First-principles data

[r2SCAN+rVV10] Co7O12 (No. 146): volumetric mass density = 6.13 g/cm^3, energy relative to competing phases = 70 meV/atom, cohesive energy of the solid = 4.86 eV/atom